| Crystal | Symmetry | System | Functional | Remark | Result |
|---|---|---|---|---|---|
| Al | Fm-3m | free-standing 1.83 nm thick (110) film, 13 atomic layers, 300 K, current along [1-10] | PBEsol on rescaled r²SCAN geometries | not checked against measurements | conductance per unit width in the ballistic limit 32.7 G₀/nm; G$_{ballistic}$/A 1.37 ×10¹⁵ S/m²; specific ballistic conductance (G/A) divided by its bulk value 0.943; σ/σ$_{bulk}$ (same constant τ) 0.823 |
| cubic Mo | Im$\bar{3}$m, #229 | freestanding 0.22 nm (110) film, 1 atomic layer, 300 K, current along [1-1-1] | RPBE on rescaled r²SCAN geometries | not checked against measurements; the relaxation wasn't fully converged; functionals differ widely on its moments | G$_{ball}$/W (ΔE$_{F}$ = -0.2 eV) 9.95 G₀/nm; G$_{ball}$/W (ΔE$_{F}$ = -0.1 eV) 10.5 G₀/nm; G$_{ball}$/W (ΔE$_{F}$ = +0.1 eV) 10.9 G₀/nm; G$_{ball}$/W (ΔE$_{F}$ = +0.2 eV) 11.1 G₀/nm |
| RuSi | Pm-3m | free-standing 0.62 nm thick (110) film, 3 atomic layers, 300 K, current along [1-10] | RPBE on rescaled r²SCAN geometries | not checked against measurements | G$_{ball}$/W (ΔE$_{F}$ = -0.2 eV) 7.14 G₀/nm; G$_{ball}$/W (ΔE$_{F}$ = -0.1 eV) 6.97 G₀/nm; G$_{ball}$/W (ΔE$_{F}$ = +0.1 eV) 6.15 G₀/nm; G$_{ball}$/W (ΔE$_{F}$ = +0.2 eV) 5.45 G₀/nm |
| hexagonal Pd$_{2}$Si | P$\bar{6}$2m, #189 | freestanding 0.32 nm (11$\bar{2}$0) film, 5 atomic layers, unlike faces with the top one Pd-terminated and cut 0.44 Å above the next Pd layer, 300 K, current along [0001] | PBEsol on rescaled r²SCAN geometries | not checked against measurements | G$_{ball}$/W (ΔE$_{F}$ = -0.2 eV) 2.59 G₀/nm; G$_{ball}$/W (ΔE$_{F}$ = -0.1 eV) 2.39 G₀/nm; G$_{ball}$/W (ΔE$_{F}$ = +0.1 eV) 1.83 G₀/nm; G$_{ball}$/W (ΔE$_{F}$ = +0.2 eV) 2.37 G₀/nm |
| cubic Ir | Fm$\bar{3}$m, #225 | freestanding 1.78 nm (111) film, 8 atomic layers, 300 K, current along [10-1] | DFT-r2SCAN | not checked against measurements | conductance per unit width in the ballistic limit 39.9 G₀/nm; G$_{ballistic}$/A 1.74 ×10¹⁵ S/m²; specific ballistic conductance (G/A) divided by its bulk value 0.866; σ/σ$_{bulk}$ (same constant τ) 0.726 |
| cubic CoSi$_{2}$ | Fm$\bar{3}$m, #225 | freestanding 1.88 nm (110) film, 10 atomic layers, 300 K, current along [1-10] | DFT-r2SCAN | not checked against measurements | conductance per unit width in the ballistic limit 16.0 G₀/nm; G$_{ballistic}$/A 0.659 ×10¹⁵ S/m²; specific ballistic conductance (G/A) divided by its bulk value 0.825; σ/σ$_{bulk}$ (same constant τ) 0.707 |
| cubic AlRu | Pm$\bar{3}$m, #221 | freestanding 1.12 nm (111) film, 13 atomic layers, both faces Al-terminated, with 6.5 Cl atoms/nm² adsorbed in an ordered layer on the top face, 300 K, current along [1-21] | PBEsol on rescaled r²SCAN geometries | not checked against measurements | conductance per unit width in the ballistic limit 11.8 G₀/nm; G$_{ballistic}$/A 0.821 ×10¹⁵ S/m²; specific ballistic conductance (G/A) divided by its bulk value 0.597; σ/σ$_{bulk}$ (same constant τ) 0.315; G$_{bal}$/G$_{bal}$,clean along the same crystal direction 1.10 |
| cubic Nb | Im$\bar{3}$m, #229 | freestanding 1.88 nm (110) film, 8 atomic layers, 300 K, current along [001] | RPBE on rescaled r²SCAN geometries | not checked against measurements | conductance per unit width in the ballistic limit 40.2 G₀/nm; G$_{ballistic}$/A 1.65 ×10¹⁵ S/m²; specific ballistic conductance (G/A) divided by its bulk value 0.870; σ/σ$_{bulk}$ (same constant τ) 0.796 |
| RhSi | P213 | free-standing 0.54 nm thick (111) film, 8 atomic layers, unlike faces with the top one Rh-terminated and cut 0.81 Å above the next Si layer, 300 K, current along [1-21] | DFT-r2SCAN | not checked against measurements | G$_{ball}$/W (ΔE$_{F}$ = -0.2 eV) 1.66 G₀/nm; G$_{ball}$/W (ΔE$_{F}$ = -0.1 eV) 2.40 G₀/nm; G$_{ball}$/W (ΔE$_{F}$ = +0.1 eV) 2.24 G₀/nm; G$_{ball}$/W (ΔE$_{F}$ = +0.2 eV) 1.83 G₀/nm |
| MoP | P-6m2 | free-standing 4.93 nm thick (0001) film, 31 atomic layers, both faces Mo-terminated, 300 K, current along [1-100] | DFT-r2SCAN | not checked against measurements | G$_{ball}$/W (ΔE$_{F}$ = -0.2 eV) 36.1 G₀/nm; G$_{ball}$/W (ΔE$_{F}$ = -0.1 eV) 37.1 G₀/nm; G$_{ball}$/W (ΔE$_{F}$ = +0.1 eV) 34.8 G₀/nm; G$_{ball}$/W (ΔE$_{F}$ = +0.2 eV) 34.4 G₀/nm |
| cubic TiN | Fm$\bar{3}$m, #225 | freestanding 1.8 nm (110) film, 12 atomic layers, 300 K, current along [001] | DFT-r2SCAN | not checked against measurements; magnetic here, unlike the bulk, perhaps spuriously; functionals differ widely on its moments | G$_{ball}$/W (ΔE$_{F}$ = -0.2 eV) 21.1 G₀/nm; G$_{ball}$/W (ΔE$_{F}$ = -0.1 eV) 21.8 G₀/nm; G$_{ball}$/W (ΔE$_{F}$ = +0.1 eV) 23.5 G₀/nm; G$_{ball}$/W (ΔE$_{F}$ = +0.2 eV) 24.3 G₀/nm |
| Rh | Fm-3m | free-standing 0.76 nm thick (100) film, 4 atomic layers, with 6.9 Cl atoms/nm² adsorbed in an ordered layer on the top face, 300 K, current along [011] | PBEsol on rescaled r²SCAN geometries | not checked against measurements | G$_{ball}$/W (ΔE$_{F}$ = -0.2 eV) 16.6 G₀/nm; G$_{ball}$/W (ΔE$_{F}$ = -0.1 eV) 14.7 G₀/nm; G$_{ball}$/W (ΔE$_{F}$ = +0.1 eV) 12.0 G₀/nm; G$_{ball}$/W (ΔE$_{F}$ = +0.2 eV) 10.9 G₀/nm |